Computed values

| Formula | Space group | Theory | Remark | Magnetization M [μB/atom] |
|---|---|---|---|---|
| orthorhombic Li₅Fe₃O₈ | Cmc2₁ | r2SCAN+U | the magnetic order is undecided | 0.00 |